DFT results

[SevenNet-0 (machine-learned potential)] MnFeNi₂ [P4/mmm, tetragonal]: heat of formation = 0.05 eV atom⁻¹
[DFT-LDA] B31 nickel monosilicide (remark: doubtful: it includes the strain energy of another functional's geometry): heat of formation = -0.59 eV atom⁻¹; vs measured: formation enthalpy = -89.6 kJ/mol (298 K)